Computed values

* Au₃Sc [P6₃/mmc, hexagonal], neutral Auᵢ defect, Sc-rich case, periodic cell with 24 atoms: SevenNet-l3i5 (machine-learned potential) defect formation energy 2.89 eV
* ordered Ga₀.₅Al₀.₅Sb [P3m1, trigonal], neutral Sb_Ga defect, 36-atom cell, chemical potentials of the pure elements: GGA-PBEsol (remark: doubtful) defect formation energy 1.44 eV
* CdZn2O3 [P3m1], neutral O vacancy (next to 4 Zn), 24-atom cell, from the pure elements: GGA-PBE defect formation energy 3.76 eV
* cubic double perovskite cesium silver indium bromide, neutral Ag_In defect, 40-atom cell, chemical potentials of the pure elements: MS2 (remark: doubtful: it includes the strain energy of another functional's geometry) defect formation energy 2.67 eV